{"formula": "selenium-doped cubic BN (space group F-43m), 1.56% N-site substitution, 1.3×10²¹ cm⁻³", "case": "without spin-orbit coupling, periodic arrangement of neutral dopant atoms, undoped bulk r2SCAN cell dimensions", "xc": "LAK on r2SCAN geometries", "remark": "not checked against measurements", "dopant-induced shift of the lowest CBM sublevel [eV]": -0.305, "spectral weight of the lowest level of the split conduction band edge [%]": 32, "energy of the second-lowest split conduction-band-edge level in the doped crystal relative to the undoped edge [eV]": -0.077, "spectral weight of the second-lowest level of the split conduction band edge [%]": 66}